We ran DFT (PBEsol) on vanadium copper silicide (V5CuSi2) (space group P-4m2, no. 115) and found that its mean atomic volume is 12.5 Å^3/atom.